DFT results

Zn7BiO3F13 (P2_1) was studied in r2SCAN+rVV10, where its G equals 38 GPa and its Young's modulus equals 102 GPa.